DFT results

We ran r²SCAN on Y3Co2Ga9 (space group Immm) and found that its electrons per atom (filled shells, Ga 4p) is 2.2 and its band centre from the Fermi level (filled shells, Ga 4p) is -3.63 eV.
We ran r2SCAN+rVV10 on Cs3CeSc2S6 (space group C2/m) and found that its electrons per atom (filled shells, Cs 5p) is 5.9, its band centre from the valence band top (filled shells, Cs 5p) is -10.08 eV, its electrons per atom (filled shells, Ce 5d) is 1.8, its electrons per atom (filled shells, Ce 4f) is 1.2, its band centre from the valence band top (filled shells, Ce 4f) is -0.32 eV and its electrons per atom (filled shells, Sc 3d) is 1.5.
When hexagonal Al$_3$Ta$_5$C (space group #193) is calculated with r²SCAN, the electrons per atom (filled shells, Ta 5d) is 4.0, the band centre from the Fermi level (filled shells, Ta 5d) is -2.65 eV, the electrons per atom (filled shells, Al 3p) is 2.4, the band centre from the Fermi level (filled shells, Al 3p) is -3.04 eV, the electrons per atom (filled shells, C 2p) is 3.2 and the band centre from the Fermi level (filled shells, C 2p) is -4.67 eV.
We ran r2SCAN+rVV10 on Na4OAt2 (space group I4/mmm) and found that its electrons per atom (filled shells, O 2p) is 5.4, its band centre from the valence band top (filled shells, O 2p) is -0.21 eV, its electrons per atom (filled shells, At 6p) is 5.6 and its band centre from the valence band top (filled shells, At 6p) is -2.17 eV.
When tetragonal AlMoIr$_2$ (space group #123) is calculated with r²SCAN, the electrons per atom (filled shells, Ir 5d) is 8.0, the band centre from the Fermi level (filled shells, Ir 5d) is -3.71 eV, the electrons per atom (filled shells, Mo 4d) is 5.1, the band centre from the Fermi level (filled shells, Mo 4d) is -3.24 eV, the electrons per atom (filled shells, Al 3p) is 2.2 and the band centre from the Fermi level (filled shells, Al 3p) is -5.19 eV.
When rhombohedral Ag$_2$PdCa$_4$ (space group #166) is calculated with r²SCAN, the electrons per atom (filled shells, Pd 4d) is 9.7, the band centre from the Fermi level (filled shells, Pd 4d) is -2.81 eV, the electrons per atom (filled shells, Ag 4d) is 9.9 and the band centre from the Fermi level (filled shells, Ag 4d) is -5.27 eV.
When Ca3Zn4Al7 (space group C2/m) is calculated with r²SCAN, the electrons per atom (filled shells, Zn 3d) is 9.9, the band centre from the Fermi level (filled shells, Zn 3d) is -7.74 eV, the electrons per atom (filled shells, Al 3p) is 2.8 and the band centre from the Fermi level (filled shells, Al 3p) is -3.02 eV.
When triclinic SnNa$_2$Si$_2$O$_7$ (space group #2) is calculated with r²SCAN, the electrons per atom (filled shells, O 2p) is 5.2 and the band centre from the valence band top (filled shells, O 2p) is -2.30 eV.
When monoclinic NpBi$_2$Na$_3$Te$_6$ (space group #12) is calculated with r2SCAN+rVV10, the electrons per atom (filled shells, Te 5s) is 1.8, the band centre from the valence band top (filled shells, Te 5s) is -10.45 eV, the electrons per atom (filled shells, Te 5p) is 4.7 and the band centre from the valence band top (filled shells, Te 5p) is -1.98 eV.
When monoclinic ZrHfS (space group #12) is calculated with r²SCAN, the electrons per atom (filled shells, Hf 5d) is 3.0, the band centre from the Fermi level (filled shells, Hf 5d) is -2.48 eV, the electrons per atom (filled shells, Zr 4d) is 3.1, the band centre from the Fermi level (filled shells, Zr 4d) is -2.32 eV, the electrons per atom (filled shells, S 3p) is 4.5 and the band centre from the Fermi level (filled shells, S 3p) is -6.09 eV.
We ran r²SCAN on orthorhombic Ga$_5$PdCa$_2$ (space group #63) and found that its electrons per atom (filled shells, Pd 4d) is 9.5, its band centre from the Fermi level (filled shells, Pd 4d) is -3.06 eV, its electrons per atom (filled shells, Ga 4s) is 1.2, its band centre from the Fermi level (filled shells, Ga 4s) is -6.31 eV, its electrons per atom (filled shells, Ga 4p) is 2.3 and its band centre from the Fermi level (filled shells, Ga 4p) is -3.23 eV.
When K2O2 (space group Cmce) is calculated with r²SCAN, the electrons per atom (filled shells, K 3p) is 6.0, the band centre from the valence band top (filled shells, K 3p) is -13.31 eV, the electrons per atom (filled shells, O 2p) is 4.7 and the band centre from the valence band top (filled shells, O 2p) is -2.47 eV.
When monoclinic Cu$_3$Ni$_2$La$_2$ (space group #12) is calculated with r²SCAN, the electrons per atom (filled shells, Cu 3d) is 9.7 and the band centre from the Fermi level (filled shells, Cu 3d) is -3.20 eV.
When monoclinic CaH$_2$Cl$_6$ (space group #15) is calculated with r2SCAN+rVV10, the electrons per atom (filled shells, H 1s) is 0.4, the band centre from the valence band top (filled shells, H 1s) is -5.62 eV, the electrons per atom (filled shells, Cl 3p) is 5.4 and the band centre from the valence band top (filled shells, Cl 3p) is -2.06 eV.
When monoclinic AlGa$_2$La$_8$ (space group #12) is calculated with r²SCAN, the electrons per atom (filled shells, Ga 4p) is 2.1, the band centre from the Fermi level (filled shells, Ga 4p) is -1.30 eV, the electrons per atom (filled shells, Al 3p) is 2.1 and the band centre from the Fermi level (filled shells, Al 3p) is -1.30 eV.
We ran r²SCAN on rhombohedral AgPd$_2$Sr (space group #166) and found that its electrons per atom (filled shells, Pd 4d) is 9.6, its band centre from the Fermi level (filled shells, Pd 4d) is -2.44 eV, its electrons per atom (filled shells, Ag 4d) is 9.9 and its band centre from the Fermi level (filled shells, Ag 4d) is -4.89 eV.